DFT results

formula; symmetry; case; functional; remark; Cl-P distance (in the most stable configuration found) [Å]
Cu; No. 225; Cl_Cu–P_Cu defect pair, 108-site supercell; r2SCAN; the two sharing one site, which wasn't tried, may be lower; 3.09